HSE run on In5PAs4 in Imm2 finished: cell parameter a = 4.287 angstrom, b = 21.44 angstrom, lattice constant c = 6.058 angstrom, theoretical density = 5.397 g/cm^3, mean NN distance = 2.609 angstrom, shortest interatomic distance = 2.564 angstrom
r²SCAN run on SrRuNiO6(11-20) slab in P312, #149, thickness t = 7.5 Å (remark: doubtful) finished: valence band maximum below the vacuum level = 6.41 eV
HSE run on KAsSeO6 in P312, #149, neutral Se interstitial (Se_i), supercell of 27 atoms finished: calculated largest energy gap near the Fermi level = 2.922 eV, calculated HOMO-LUMO gap = 2.922 eV
r²SCAN run on V3Cr(110) slab in P4/mmm, #123, thickness t = 8.2 Å finished: WF = 4.82 eV
BLYP run on Cd4Zn2Se5Te in Cm, neutral Zn vacancy (next to 3 Se and 1 Te), 36-atom cell (remark: doubtful: the moment doesn't fit the electron count, so bands are partly filled on this k-mesh) finished: total magnetic moment per cell = 1.036 Bohr magnetons, largest local spin magnetic moment μ_spin = 0.223 Bohr magnetons
r²SCAN run on C11b Cr2Al in I4/mmm, #139, Be-for-Al substitution (Be_Al), 11.1% Be doping finished: average DOS within approximately ±0.4 eV of the Fermi level = 0.720 states/eV per atom
GGA-PBEsol run on Ca4SmB3O10 in Cm, #8, La-for-Ca substitution (La_Ca) (site 1 of 2), 1 out of 8 finished: substitution energy E_sub = -0.66 eV
GGA-PBEsol run on Mg2MnAu9 in P4/mmm (remark: doubtful) finished: average DOS within approximately ±0.4 eV of the Fermi level = 0.357 states/eV per atom